First-principles data

Within GGA-PBE, ordered Mg₀.₅Zn₀.₅O in Pmn2₁ (-1.5% strain applied along the [001] axis) is found to have a longest Zn bond length in the first coordination shell of 2.014 Å and a mean transverse strain ε_trans of 0.473 %.